mBEEF run on tetragonal LaMnPtGe2 (I-4m2, No. 119), (001) plane strained biaxially by -3%, remaining dimensions unchanged finished: net moment = 0.00 μB per atom
optB86b-vdW run on TaNb3Co2Si4 (C2) finished: energy of formation = -0.67 eV per atom
HSE06+D3(BJ) run on monoclinic C2N2Se4 (P21/c, No. 14) finished: theoretical smallest direct gap = 2.846 eV, hole mass (harmonic mean over directions) = 1.372 m_e
TM run on chromium gallium carbide MAX phase (P63/mmc, No. 194) finished: density of states within about 0.2 eV of the Fermi level = 0.765 states/eV per atom
DFT-PBEsol run on orthorhombic Zn3Ge (Pmmn, No. 59), fixed Cu3Ge cell finished: reflectance at 589 nm = 87.07 %, refractive index at 589 nm = 2.016, extinction coefficient at 589 nm = 7.298, refractive index at 193 nm = 0.284, extinction coefficient at 193 nm = 2.258
rev-vdW-DF2+U run on monoclinic Nb3PtO8 (Cm, No. 8) finished: density of states within about 0.4 eV of the Fermi level = 0.358 states/eV per atom
WC run on SnSiGeO6 (P1), +0.8% biaxial strain in the (010) plane finished: mean electron mass = 0.49 electron masses
DFT-HSE06 run on orthorhombic Mg5SSe4 (Immm, No. 71) finished: theoretical band gap = 2.69 eV
MS0 run on Ag8Bi2Sb (C2/m) finished: density of states within about 0.4 eV of the Fermi level = 0.289 states/eV per atom
DFT-r2SCAN run on orthorhombic Ag3Cu3Pt (Cmcm, No. 63), (100) biaxial strain, ε = -0.5% finished: volume = 14.5 Å³ per atom
DFT (LDA) run on PbHOBr (P63mc) finished: mean electron mass = 0.42 electron masses
DFT-PBEsol run on rhombohedral LaY3Hf4O14 (R-3m, No. 166), (0001) plane strained biaxially by -1.5%, remaining dimensions unchanged finished: mean electron mass = 0.67 electron masses